clean monoclinic HfO2(001) surface, surface Hf atom (bonded to 4 O, and to N of the adsorbate; 0.6 Å below the adsorbate-free surface's top heavy atom) beside intact adsorbed SiMe3(NMe2), coverage 0.95 per nm² by r2SCAN ΔSCF on r2SCAN+rVV10 geometries (remark: its lab check passed, but had no case like this; the surface is metastable, as it has a lower form; its calibration, in a metal, may not carry over; a bond of the surface opens; less sure for a transition metal in a compound) => core-level Hf 4f7/2 binding energy (from the vacuum level of the adsorbate-free surface, calibrated to one measured line) 22.15 eV